DFT results

According to r2SCAN, ZrCoB4 (space group Pbam) has a colour parameter L* of 72, a CIELAB red-green coordinate a* of 3, a colour coordinate b* of 3 and a chroma C* of 5.

At the r²SCAN+rVV10 level, La2ZnBi4 (space group P-4m2) shows a colour parameter L* of 74, a CIELAB red-green coordinate a* of 0.00, a colour coordinate b* of -3 and a chroma C* of 3.

According to r2SCAN, ZnAs (zinc monoarsenide) (space group Cm) has a colour parameter L* of 72, a CIELAB red-green coordinate a* of -3, a colour coordinate b* of 0.00 and a chroma C* of 3.

At the r2SCAN level, Mg6ZnGa2 (space group C2/m) shows a colour parameter L* of 94, a CIELAB red-green coordinate a* of 0.00, a colour coordinate b* of 0.00 and a chroma C* of 0.00.